Simulation summary

With r²SCAN, we obtain for NiIn12V3O28 (Imm2, orthorhombic) a formation energy of -1.86 eV/atom.
With RPBE, we obtain for the (111) facet of TiReB (Cmcm, orthorhombic) an adsorption energy of CO by RPBE of -1.97 eV.
Calculations on the (0001) surface of Zr3Ta2Ga3 (P63/mcm) with r²SCAN yield a surface energy of 2.30 J/m2.
Calculations on Ca6MnO7(OH) (I4mm, tetragonal) with r²SCAN (remark: the magnetic order is undecided) yield a largest atomic moment of 3.23 μB, a magnetisation of 0.22 T and a lead of parallel spins over the best other order of 0.3 meV per magnetic atom.
With r2SCAN+rVV10, we obtain for PrInS2 (R-3m) a density of 4.80 g/cm³ and an energy above competing phases of 133 meV/atom.
With r²SCAN, we obtain for CaZr4Te2Se6 (C2/m, monoclinic) a bulk modulus of 37 GPa.
With HSE06, we obtain for MnGe7As8Te20 (P1, triclinic) a calculated band gap of 0.66 eV.
With PBEsol, we obtain for Ti2GeSi3 (Pmmn) a volume of 14.3 Å³/atom.
Calculations on the (100) facet of Cu2HgSiTe2Se2 (C2, monoclinic) with r2SCAN+rVV10 (remark: may be polar) yield a surface energy of 0.71 J/m2.
Calculations on MgZrO3 (R3c) with r2SCAN+rVV10 yield a magnetic moment of 0.00 μB/atom.
With r²SCAN, we obtain for Ti4Cd2O (C2/m, monoclinic) a shear modulus of 47 GPa and a Young's modulus of 124 GPa.
With r²SCAN, we obtain for CaRhGe (P4/nmm, tetragonal) a formation energy of -0.82 eV/atom.
Calculations on RbNa3Ag8 (R3m, rhombohedral) with r²SCAN yield a magnetic moment of 0.00 μB/atom.
Calculations on the (0001) facet of NiV2S4 (P-3m1, trigonal) with r2SCAN+rVV10 yield a work function of 6.02 eV.
With HSE06, we obtain for La3YTi4O14 (R-3m, rhombohedral) a calculated band gap of 4.52 eV.
Calculations on Ac2SnTe (R-3m, rhombohedral) (spin-unpolarized) with r2SCAN+rVV10 yield a volume of 39.3 Å³/atom.